According to PBEsol, TiSiC₂ in P6₃mc (-3% biaxial strain in the (0001) plane) has a m_e* of 0.32 mₑ.